Crystal	Space group	Case	Functional	Remark	Result
Ti3Zn	Pm-3m	-	DFT (PBE)	-	elastic stiffness c44 60.76 GPa; νH 0.292; longitudinal sound speed in the polycrystalline material 5.813 km/s; shear sound speed (polycrystalline) 3.149 km/s; θD from elastic constants 412.7 K
Bi2TeSe	P3m1	-	GFN1-xTB (tight binding)	-	elastic stiffness c44 24.29 GPa
SSeZr	P-3m1, #164	-	PBE+D3(BJ)	-	elastic stiffness c44 13.56 GPa; νH 0.213
In5BN6	P31m	-	PET-MAD-S 1.6 (machine-learned potential)	-	elastic stiffness c44 67.68 GPa; νH 0.312; longitudinal sound speed in the polycrystalline material 6.152 km/s; shear sound speed (polycrystalline) 3.215 km/s; θD from elastic constants 450.9 K
ordered SnS0.5Se0.5	P4/mmm, #123	-	r2SCAN meta-GGA	-	elastic stiffness c44 19.60 GPa
As2InTi	P3m1, #156	-	PET-OMat-S (machine-learned potential)	-	elastic stiffness c44 7.50 GPa; νH 0.429; longitudinal sound speed in the polycrystalline material 3.635 km/s; shear sound speed (polycrystalline) 1.284 km/s; θD from elastic constants 144.7 K
ordered Zn3P0.5As1.5	R-3m, #166	-	PET-OMAD-S (machine-learned potential)	-	elastic stiffness c44 17.73 GPa
ordered Ge1.5Si1.5N4	P3, #143	-	PET-OMAD-S (machine-learned potential)	-	elastic stiffness c44 99.93 GPa; νH 0.270; Vickers hardness HV from an empirical formula 16.13 GPa; longitudinal sound speed in the polycrystalline material 8.889 km/s; shear sound speed (polycrystalline) 4.988 km/s; θD from elastic constants 733.4 K
WCrN	P4/nmm	-	MACE-MPA-0 (machine-learned potential)	-	elastic stiffness c44 45.09 GPa; νH 0.359; longitudinal sound speed in the polycrystalline material 5.134 km/s; shear sound speed (polycrystalline) 2.405 km/s; θD from elastic constants 363.2 K
ordered Mg0.375Cd0.625O	P3m1, #156	-	MACE-MPA-0 (machine-learned potential)	-	elastic stiffness c44 20.55 GPa; νH 0.371; longitudinal sound speed in the polycrystalline material 4.925 km/s; shear sound speed (polycrystalline) 2.227 km/s; θD from elastic constants 302.1 K
ordered PbGe2.5Si2.5	P3m1, #156	-	MACE-MPA-0 (machine-learned potential)	-	elastic stiffness c44 22.29 GPa
SnGeC4	P3m1	-	PET-MAD-S 1.6 (machine-learned potential)	doubtful: the cell is unstable against strain in DFT	elastic stiffness c44 94.96 GPa; νH 0.288; longitudinal sound speed in the polycrystalline material 7.039 km/s; shear sound speed (polycrystalline) 3.844 km/s; θD from elastic constants 566.8 K
AsGaIn2P2	P3m1, #156	on the lattice of In2GaP2Sb	DFT (PBEsol)	-	elastic stiffness c44 29.58 GPa; νH 0.213; longitudinal sound speed in the polycrystalline material 4.448 km/s; shear sound speed (polycrystalline) 2.687 km/s; θD from elastic constants 297.0 K
EuSnN2	P3m1	-	PET-OMat-S (machine-learned potential)	-	elastic stiffness c44 16.85 GPa
CaO2Zn	I41/amd, #141	-	MACE-MPA-0 (machine-learned potential)	-	elastic stiffness c44 60.88 GPa; νH 0.287; longitudinal sound speed in the polycrystalline material 6.581 km/s; shear sound speed (polycrystalline) 3.598 km/s; θD from elastic constants 518.7 K
BIn2Sb3	P-3m1, #164	-	MACE-MPA-0 (machine-learned potential)	-	elastic stiffness c44 4.23 GPa